{"compound": "Pt5GaAs", "space_group": "P4/mmm", "method": "PET-OMat-S (machine-learned potential)", "volume [Å^3/atom]": 16.1}
{"compound": "NaSr4Ta3O12", "space_group": "Im-3m", "method": "r2SCAN+rVV10", "enthalpy of formation [eV atom⁻¹]": -3.20}
{"compound": "Zr5Al2B3", "space_group": "R-3m", "system": "on the lattice of Zr5Al2C3", "method": "DFT-r2SCAN", "theoretical band-gap energy [eV]": 0.00}
{"compound": "SnGeSSe", "space_group": "Pm, No. 6", "system": "under +0.75% shear between [100] and [001]", "method": "rev-vdW-DF2", "theoretical band-gap energy [eV]": 0.34}
{"compound": "C6H2F4O2", "space_group": "P21/c", "system": "+1% biaxial strain in the (010) plane", "method": "HSE06+D3(BJ)", "wavenumber of the lowest-lying optical phonon at the Brillouin zone centre (negative if imaginary) [cm^-1]": 33.43}
{"compound": "SrPbNBr", "space_group": "R3m, No. 160", "method": "r2SCAN+rVV10", "lowest photon energy hν with α ≥ 10 μm⁻¹ [eV]": 2.793, "reflectance at 589 nm [%]": 23.36, "n(589 nm)": 2.870, "extinction coefficient k at 589 nm": 0.052, "n(193 nm)": 1.510, "extinction coefficient k at 193 nm": 1.898}
{"compound": "HgNi4Hf", "space_group": "F-43m, No. 216", "method": "SevenNet-l3i5 (machine-learned potential)", "wavenumber of the lowest-lying optical phonon at the Brillouin zone centre (negative if imaginary) [cm^-1]": 86.82}
{"compound": "Mo2Co4ZrTa", "space_group": "P-4m2, No. 115", "method": "DFT-PBEsol", "volume [Å^3/atom]": 13.4}
{"compound": "Pt3Ir3Rh2", "space_group": "C222, No. 21", "method": "DFT-r2SCAN", "electronic density of states near the Fermi level (within about 0.2 eV) [states/eV per atom]": 1.207}
{"compound": "AuCdP", "space_group": "P63/mmc, No. 194", "method": "MACE-MPA-0 (machine-learned potential)", "wavenumber of the lowest-lying optical phonon at the Brillouin zone centre (negative if imaginary) [cm^-1]": -91.90}
{"compound": "CaLaAgSe3", "space_group": "P21/m", "method": "PET-MAD-S 1.6 (machine-learned potential)", "volume [Å^3/atom]": 27.0}
{"compound": "Pt8Cu", "space_group": "I4/mmm", "method": "DFT-HSE06", "volume [Å^3/atom]": 14.8}
{"compound": "Al6Eu2CaGe6", "space_group": "P-31m, No. 162", "method": "PET-OMat-S (machine-learned potential)", "wavenumber of the lowest-lying optical phonon at the Brillouin zone centre (negative if imaginary) [cm^-1]": 62.80}
{"compound": "Ga2CuIr2FeTi2", "space_group": "P-4m2, No. 115", "system": "-1.5% biaxial strain in (001), no Poisson relaxation", "method": "BEEF-vdW", "remark": "doubtful", "energy difference ΔE with respect to the unstrained lattice [meV atom⁻¹]": 8.186, "average in-plane stress (tensile positive) [GPa]": -6.073}
{"compound": "Fe3PdNi12", "space_group": "P4/mmm", "system": "+4.5% shear strain between [001] and [110]", "method": "BEEF-vdW", "electronic density of states near the Fermi level (within about 0.4 eV) [states/eV per atom]": 0.948, "spin polarization around the Fermi energy [%]": -59.21, "maximum spin magnetic moment on a single atom [μ_B]": 2.856}
{"compound": "PuH3", "space_group": "P63/mmc, No. 194", "method": "DFT-HSE06", "net magnetic moment μ [μB per atom]": 1.25}
{"compound": "Hf2SiGeO8", "space_group": "I-4m2, No. 119", "method": "SCAN+rVV10", "enthalpy of formation [eV atom⁻¹]": -3.24}
{"compound": "Al3Ga4SbAs6", "space_group": "R3m, No. 160", "method": "SevenNet-l3i5+D3(BJ) (machine-learned potential)", "elastic stiffness coefficient c44 [GPa]": 23.33, "νH": 0.320, "Vickers hardness (empirical model) [GPa]": 3.989, "aggregate compressional wave velocity VP [km/s]": 4.634, "polycrystalline transverse sound velocity [km/s]": 2.387, "Debye temperature ΘD from the average sound velocity [K]": 276.6}
{"compound": "RuCuI6", "space_group": "C2/m, No. 12", "method": "DFT (LDA)", "electronic density of states near the Fermi level (within about 0.2 eV) [states/eV per atom]": 1.108}
{"compound": "Ru4SiGe", "space_group": "Pmn21, No. 31", "method": "r2SCAN+rVV10", "electronic density of states near the Fermi level (within about 0.4 eV) [states/eV per atom]": 0.774}
{"compound": "NiLaCd2", "space_group": "Cmcm, No. 63", "system": "ε = +1.5% along [010], all other strain components zero", "method": "DFT-PBEsol", "electronic density of states near the Fermi level (within about 0.2 eV) [states/eV per atom]": 0.491, "energy difference ΔE with respect to the unstrained lattice [meV atom⁻¹]": 1.597, "uniaxial tensile stress (negative in compression) [GPa]": 1.891}
{"compound": "W2Nb3", "space_group": "C2/m, No. 12", "method": "DFT-HSE06", "electronic density of states near the Fermi level (within about 0.2 eV) [states/eV per atom]": 0.618}
{"compound": "RbZn4P3", "space_group": "R-3m", "method": "HSE12", "theoretical minimum direct band gap [eV]": 1.595}
{"compound": "GaCuKF6", "space_group": "C2, No. 5", "method": "DFT-PBEsol", "enthalpy of formation [eV atom⁻¹]": -2.32}
{"compound": "In4Ni4Co4Zr3Hf", "space_group": "P-43m, No. 215", "method": "DFT-r2SCAN", "net magnetic moment μ [μB per atom]": 0.49}
{"compound": "BiIn2Se", "space_group": "Fd-3m, No. 227", "method": "vdW-DF3-opt1", "remark": "doubtful: it includes the strain energy of another functional's geometry", "energy relative to the C2/m ordering [meV atom⁻¹]": 36.16}
{"compound": "BiNaS2", "space_group": "I41/amd, No. 141", "method": "DFT-r2SCAN", "volume [Å^3/atom]": 23.3}
{"compound": "BiCuSr", "space_group": "P-6m2, No. 187", "method": "DFT-HSE06", "electronic density of states near the Fermi level (within about 0.2 eV) [states/eV per atom]": 0.119, "Voigt–Reuss–Hill shear modulus [GPa]": 27.15, "Hill-averaged Young's modulus [GPa]": 67.35, "elastic stiffness coefficient c11 [GPa]": 102.3, "elastic stiffness coefficient c12 [GPa]": 35.14, "elastic stiffness coefficient c13 [GPa]": 12.81}
{"compound": "TiTaN", "space_group": "P4/nmm, No. 129", "method": "DFT-HSE06", "theoretical band-gap energy [eV]": 0.00}
{"compound": "MoK2OCl5", "space_group": "I4mm, No. 107", "system": "ε = -3% along [100], all other strain components zero", "method": "WC", "maximum spin magnetic moment on a single atom [μ_B]": 0.816}
{"compound": "C14H8N2", "space_group": "P21", "method": "rVV10", "remark": "doubtful: this method may have relaxed the cell to another structure than the given one; without LO-TO splitting", "highest optical phonon frequency at Γ [cm^-1]": 3151}
{"compound": "Cs2S5", "space_group": "C2/m, No. 12", "method": "DFT-r2SCAN", "density [g/cm3]": 3.343, "mean NN distance [Å]": 2.543, "length of lattice vector a [Å]": 11.61, "unit cell dimension b [Å]": 8.284, "c [Å]": 4.842, "lattice angle β of the conventional cell [deg]": 114.6, "experimental value": "Cs2S5 (orthorhombic, P212121): density = 3.15 g/cm³"}